DFT results

compound; space group; case; method; remark; result
Cs₃TaS₄; I-43m, No. 217; -; HSE06 hybrid DFT; -; computed E_gap 3.68 eV
AuAgIn; F-43m; -; BEEF-vdW; -; lowest optical phonon frequency at Γ (imaginary shown as negative) 90.23 1/cm
Ag₂Al₂SSe₃; C2, No. 5; -; r²SCAN+D3(BJ)-ATM; doubtful: it includes the strain energy of another functional's geometry; heat of formation -0.78 eV per atom
CsNaMoCl₆; P312, No. 149; +1.2% biaxial strain in the (0001) plane; DFT (PBEsol); -; lowest optical phonon frequency at Γ (imaginary shown as negative) 13.47 1/cm